First-principles data

aqueous oxidation of the Si-H bond of Si(SiH3)(CH3)(OH)-H (a cluster model of silicon with carbon) by HO2⁻, 3 further explicit waters, etchant at 1 mol/L, multistep oxidation by ωB97M-V/SMD//B3LYP-D4 (remark: this method missed its lab check) → ΔG(separated reactants → reactant complex) at 25 °C -4.9 kJ mol⁻¹, free energy ΔG of the reaction intermediate referenced to infinitely separated reactants (adduct, 25 °C) 12.4 kJ mol⁻¹, Gibbs free energy of TS2 (H–O formation, Si–H and O–O cleavage, H transfer) relative to the separated reactants at 25 °C 60.8 kJ mol⁻¹, free energy of the product complex with respect to the isolated reactants at 25 °C -440.0 kJ mol⁻¹
Σ5 (310)[001] symmetrical tilt grain boundary of CsCl-type NiAl with interstitial boron, 1.29 solute atoms per nm² by DFT (r2SCAN) → minimum B-Ni distance 2.07 Å, minimum B-Al distance 2.25 Å, additional expansion perpendicular to the boundary plane vs. the clean boundary 0.06 Å